crystal, symmetry, method, remark, excess enthalpy over a mechanical mixture of P21/c CuNbO3 and P21/c AgNbO3 [meV atom⁻¹]
triclinic AgCu3Nb4O12, P1, r2SCANh, doubtful: it includes the strain energy of another functional's geometry, 18.03
triclinic Ag3CuNb4O12, P1, DFT-r2SCAN, -, 18.96